{"formula": "KTeS3", "sg": "P-1", "xc": "r²SCAN", "density [g/cc]": 2.92, "energy relative to competing phases [meV/atom]": 23, "cohesion energy [eV per atom]": 2.91}
{"formula": "Ga₇Au₄Y₃", "sg": "C2/m", "xc": "r²SCAN", "density [g/cc]": 9.60, "energy relative to competing phases [meV/atom]": 2, "cohesion energy [eV per atom]": 3.95, "total DOS at the Fermi energy [per eV per atom]": 0.28}